DFT-LDA run on PtSb4 [Ccce, No. 68], on the lattice of PtPb4 finished: mean NN distance = 2.849 Å, ⟨d_NN⟩ (Sb site, 2-fold coordination) = 2.870 Å
GGA-PBEsol run on Sr3HfTi2O9 [Cmmm], +2% biaxial strain in the (001) plane, other dimensions held finished: mean NN distance = 2.128 Å, minimum first-shell coordination distance d_min of O = 1.958 Å, longest O bond length in the first coordination shell = 2.086 Å
GGA-PBE run on GaAl3O6 [Cm], +2% uniaxial strain along [100], other dimensions held finished: mean NN distance = 1.819 Å, minimum first-shell coordination distance d_min of O = 1.779 Å, longest O bond length in the first coordination shell = 2.091 Å
PBE+D3(BJ) run on ordered In0.75Ga0.25S [Cm, No. 8], on the lattice of In3GaSe4 finished: mean NN distance = 2.505 Å, ⟨d_NN⟩ (S site, 3-fold coordination) = 2.538 Å
GGA-PBEsol run on CdSiTi2 [Pmmm, No. 47], +3.6% shear strain between [010] and [100] finished: mean NN distance = 2.703 Å, minimum first-shell coordination distance d_min of Cd = 2.841 Å, longest Cd bond length in the first coordination shell = 2.929 Å
rev-vdW-DF2 run on NbPt2Se6 [P-3m1, No. 164], +3.6% shear strain between [1-100] and [0001] finished: mean NN distance = 2.558 Å, minimum first-shell coordination distance d_min of Pt = 2.511 Å, longest Pt bond length in the first coordination shell = 2.522 Å
GGA-PBE run on Au3In2Sn3 [Pm, No. 6], -3.6% biaxial strain in the (010) plane, other dimensions held finished: mean NN distance = 2.829 Å, minimum first-shell coordination distance d_min of Sn = 2.814 Å, longest Sn bond length in the first coordination shell = 3.558 Å
DFT-LDA run on NiPS3, sheet, +3% biaxial strain in its plane (remark: doubtful) finished: mean NN distance = 2.122 Å, vertical distance between the top and bottom atoms = 2.788 Å, minimum first-shell coordination distance d_min of Ni = 2.356 Å, longest Ni bond length in the first coordination shell = 2.356 Å
GGA-PBEsol run on C2Na5NiS [P4/mmm, No. 123], on the lattice of Na5NiSO2 finished: mean NN distance = 2.173 Å, d_avg (C site to first-shell neighbours) = 1.659 Å
GGA-PBE run on NbO2 [P42/mnm, No. 136], on the lattice of VO2 finished: mean NN distance = 1.888 Å, ⟨d_NN⟩ (Nb site, 6-fold coordination) = 1.937 Å
DFT-LDA run on TaNb5 [P2/m], on the lattice of TaW5 finished: mean NN distance = 2.724 Å, ⟨d_NN⟩ (Nb site, 8-fold coordination) = 2.734 Å
GGA-PBE run on Sr2HfZrO6 [P4/mbm], +2.4% biaxial strain in the (001) plane, other dimensions held finished: mean NN distance = 2.226 Å, minimum first-shell coordination distance d_min of Hf = 2.080 Å, longest Hf bond length in the first coordination shell = 2.130 Å
GGA-PBEsol run on ordered Hf0.25Zr0.75O2 [P-4m2, No. 115], +3% biaxial strain in the (001) plane, other dimensions held finished: mean NN distance = 2.096 Å, minimum first-shell coordination distance d_min of O = 2.089 Å, longest O bond length in the first coordination shell = 2.099 Å
GGA-PBEsol run on Co3PtS2Sn [R-3m, No. 166], +1.6% uniaxial strain along [0001], other dimensions held finished: mean NN distance = 2.282 Å, minimum first-shell coordination distance d_min of Co = 2.142 Å, longest Co bond length in the first coordination shell = 2.142 Å
GGA-PBEsol run on FeNbO6Pb2 [P4/mmm, No. 123], on the lattice of Ba2FeNbO6 finished: mean NN distance = 2.135 Å, ⟨d_NN⟩ (Pb site, 12-fold coordination) = 2.866 Å
GGA-PBEsol run on FeCo2Pt [P2/m], +2.25% shear strain between [010] and [100] finished: mean NN distance = 2.538 Å, minimum first-shell coordination distance d_min of Co = 2.538 Å, longest Co bond length in the first coordination shell = 2.611 Å